Computed values

- Hg3Zn2MgSe4Te2 in Cm: r²SCAN+D3(BJ) volume per atom 28.0 A^3/atom
- Ga2MgTe4 in R-3m: DFT (LDA) volume per atom 29.9 A^3/atom
- Al9CuMo2 in P312: DFT-PBEsol volume per atom 14.9 A^3/atom
- ZrIn2F6 in P-3m1, biaxially strained by -2.4% in the (0001) plane: optB88-vdW volume per atom 17.0 A^3/atom
- RbBC in P63/mmc: DFT-r2SCAN volume per atom 12.9 A^3/atom
- Zr4Si2CN in P-3m1, biaxially strained by -2.25% in the (0001) plane: optB86b-vdW volume per atom 15.3 A^3/atom
- AlHg2LiSe4 in I-4, biaxially strained by +2% in the (110) plane: DFT-r2SCAN volume per atom 26.6 A^3/atom
- In2SSe2 in Imm2: PET-MAD-S 1.6+D3(BJ) (machine-learned potential) volume per atom 28.0 A^3/atom